[r²SCAN] rhombohedral CsCd2BO3Cl2 (R32, no. 155): calculated density = 3.330 g/cm³, average nearest-neighbor distance ⟨dNN⟩ = 2.028 angstrom, cell parameter a = 5.287 angstrom, cell parameter along the c axis = 30.13 angstrom, average distance d_avg from Cd to the 3 nearest atoms = 2.174 angstrom
[PBEsol] orthorhombic WAg2 (Immm, no. 71): calculated density = 13.72 g/cm³, average nearest-neighbor distance ⟨dNN⟩ = 2.670 angstrom, cell parameter a = 2.670 angstrom, cell length b = 4.216 angstrom, cell parameter along the c axis = 8.590 angstrom, average of the 12 shortest interatomic distances from the Ag site = 2.841 angstrom
[r²SCAN] BaAg2P2 (I4/mmm): calculated density = 6.445 g/cm³, average nearest-neighbor distance ⟨dNN⟩ = 2.675 angstrom, cell parameter a = 4.526 angstrom, cell parameter along the c axis = 10.44 angstrom, average of the 4 shortest interatomic distances from the Ag site = 2.694 angstrom
[r²SCAN] trigonal VCrC (P3m1, no. 156): calculated density = 6.259 g/cm³, cell parameter a = 2.851 angstrom, cell parameter along the c axis = 4.331 angstrom, average of the 3 shortest interatomic distances from the V site = 2.005 angstrom